First-principles data

diffusion of the pair of substitutional Ag and a vacancy on Al sites along the Σ3 (112)[1-10] symmetric tilt grain boundary in CsCl-type IrAl was studied in r²SCAN (remark: not checked against measurements), where its defect segregation energy with respect to bulk IrAl (negative = bound) equals -0.32 eV.